When orthorhombic CuRbS$_4$Sm$_2$ [Cmcm] is calculated with r2SCAN, the E(VB) − E(VB−1) is 0.00 eV.